DFT results

| Crystal | Symmetry | Case | Theory | Result |
|---|---|---|---|---|
| In2Zr9Mg | P4/mmm | neutral interstitial H, cell size N_atoms = 24 | SOGGA11 | electronic DOS in a window of about ±0.4 eV centered on the Fermi energy 0.939 states/eV per atom |
| Sc4Ta2BC3 | P1 | - | PET-OMat-S (machine-learned potential) | ΔHf -0.52 eV per atom |
| PtSe2Br2 | C2/m | atomically thin sheet, N = 3 layers | r2SCAN+rVV10 | cleavage energy 0.33 J m⁻² |
| Au8Pt (0 0 1) | I4/mmm | 4.1 Å thick film | MACE-MPA-0 (machine-learned potential) | surface energy 0.99 J m⁻² |